Computed values

We ran r2SCAN+rVV10 with HSE06 band edges on P63/mmc BN(0001) on Fddd Sc2S3(001) and found that its valence band offset (BN relative to Sc$_{2}$S$_{3}$) is -0.839 eV and its conduction band offset (BN relative to Sc$_{2}$S$_{3}$) is 2.75 eV.
We ran r2SCAN+rVV10 with HSE06 band edges on the zinc-blende BeTe(110)/tetragonal SnO$_{2}$(100) interface and found that its valence band offset (BeTe relative to SnO$_{2}$) is 3.17 eV and its conduction band offset (BeTe relative to SnO$_{2}$) is 2.70 eV.
When the orthorhombic AlInN$_{2}$(010) [wurtzite (10-10)]/antifluorite Li$_{2}$O(111) interface is calculated with r2SCAN+rVV10 with HSE06 band edges, the valence band offset (AlInN$_{2}$ relative to Li$_{2}$O) is 1.56 eV and the conduction band offset (AlInN$_{2}$ relative to Li$_{2}$O) is -2.60 eV.
We ran r2SCAN+rVV10 with HSE06 band edges on R-3m Cs2O(0001) on I4/mmm Ba2ZrO4(001) and found that its valence band offset (Cs$_{2}$O relative to Ba$_{2}$ZrO$_{4}$) is 2.44 eV and its conduction band offset (Cs$_{2}$O relative to Ba$_{2}$ZrO$_{4}$) is 0.0963 eV.